DFT results

Formula & Space group & Functional & ΔE (vs. P63mc phase) [meV atom⁻¹] \\
\hline
rock-salt ZnS & Fm-3m, #225 & PET-OMAD-S (machine-learned potential) & 269.0 \\
3C-SiC & F-43m & PBE & 0.66 \\